crystal, symmetry, theory, spectral reflectance R(λ) at 450 nm [%], spectral reflectance R(λ) at 550 nm [%], spectral reflectance R(λ) at 633 nm [%], spectral reflectance R(λ) at 650 nm [%]
trigonal Zn3Rh2Ni, P-3m1, r2SCAN, 54, 57, 58, 57
orthorhombic Ba3Ge5, Cmcm, r2SCAN, 40, 41, 36, 35
Nb2V5W4, P-1, r2SCAN, 55, 57, 58, 59
triclinic Ga2Zn2Ag5, P-1, r2SCAN, 75, 77, 78, 78